Simulation summary

- SnSSe (R3m): DFT-r2SCAN volume 25 Å³ per atom
- Nb3 Te4 (#176), -1% uniaxial strain along [1-100]: DFT-r2SCAN density of states within about 0.4 eV of the Fermi level 0.384 states/eV per atom, energy relative to the unstrained cell 0.594 meV/atom, uniaxial stress, positive in tension -0.711 GPa
- Mn1 Zn1 (#221): DFT-r2SCAN net moment 1.9 μB per atom
- Li2ZrTeO6 (R3): DFT-PBE energy of formation -2.1 eV per atom
- C6 Ge1 Si5 (#156), at 6 GPa: DFT-PBE volume 10 Å³ per atom
- Fe1 Mn1 Ni4 Pt2 (#25): TPSS density of states within about 0.2 eV of the Fermi level 0.631 states/eV per atom, spin polarisation near the Fermi level -35.10 %, largest spin moment on one atom 3.575 μB
- Bi1 Cr1 Mo1 Sb3 (#6): MACE-MPA-0 (machine-learned potential) volume 24 Å³ per atom
- Bi1 Sb1 (#123), started as P4/mmm: HSE03 calculated band gap 0.0 eV
- Hf1 S8 Ti2 V1 (#47), -1% biaxial strain in the (100) plane: DFT-PBE (remark: doubtful: the average over energy may be far from the value at the Fermi level itself, and can even change the other way) density of states within about 0.4 eV of the Fermi level 0.379 states/eV per atom, spin polarisation near the Fermi level 57.60 %
- C5 Mo2 Ta2 W1 (#156), +2% biaxial strain in the (0001) plane: DFT-PBEsol strain normal to the (0001) plane -0.745 %
- Cl1 Cr1 O1, isolated sheet: revPBE largest spin moment on one atom 2.614 μB
- Ruddlesden–Popper Sr2FeO3F, +1% biaxial strain in the (001) plane: DFT-r2SCAN largest spin moment on one atom 3.968 μB
- Sc6Al2CN (Fm-3m): PET-OMat-S (machine-learned potential) energy of formation -0.9 eV per atom
- As3 B3 Ga1 Sb1 (#160): HSE03 (remark: doubtful: the step to a band edge, which was taken from another method's bands, may not hold here) calculated band gap 0.2 eV
- Ge2 O8 Si1 Zr1 (#12): SevenNet-0+D3(BJ) (machine-learned potential) volume 10 Å³ per atom
- O2 Zr1 (#12): DFT-r2SCAN (remark: doubtful) hole mass (harmonic mean over directions) 3.667 m_e
- Pt1 Rh1 (#166), +3.38% shear strain between [0001] and [11-20]: SCAN density of states within about 0.2 eV of the Fermi level 1.535 states/eV per atom, mean Fermi velocity 4.659 10⁵ m/s, energy relative to the unstrained cell 5.593 meV/atom, shear stress 4.200 GPa
- Mg1 O2 Sn1 (#11): revPBE+D3(BJ) hole mass (harmonic mean over directions) 1.140 m_e
- Fe8 Mo1 W3 (#156), +2% biaxial strain in the (10-10) plane: DFT-PBE (remark: doubtful) lattice constant c 7.935 Å, density 12.07 g/cm³, mean distance to the nearest neighbour 2.442 Å, shortest distance from Fe to its first shell of neighbours 2.269 Å, longest distance from Fe to its first shell of neighbours 2.429 Å, strain normal to the (10-10) plane -1.274 %
- spinel MgSc2Se4 (Fd-3m): DFT-PBE hole mass (harmonic mean over directions) 0.418 m_e
- Ba2 O6 Ti1 Zr1 (#25), at 4 GPa: DFT-PBEsol lattice constant a 4.072 Å, lattice constant b 8.055 Å, lattice constant c 4.116 Å, density 6.270 g/cm³, mean distance to the nearest neighbour 2.129 Å, shortest distance from Ti to its first shell of neighbours 1.835 Å
- NbVO5 (Cm), at 8 GPa: DFT-PBEsol mean electron mass 1.04 electron masses
- Fe4 Ni1 (#166): SevenNet-0 (machine-learned potential) energy of formation 0.0 eV per atom
- Ag1 Cl5 Na4 (#71), -0.5% uniaxial strain along [010]: PET-OMat-S (machine-learned potential) volume 23 Å³ per atom